DFT results

Formula	Symmetry	Theory	Result
orthorhombic KAlSi	Cmcm	DFT (r2SCAN)	mass density 1.78 g/cm^3; formation energy with respect to competing phases 28 meV per atom; atomization energy per atom 3.16 eV per atom; DOS at EF 0.15 per eV per atom
Na2LiTl2	I4/mmm	DFT (PBEsol)	resistivity of a square wire of width 8 nm at 300 K 22.4 μΩ cm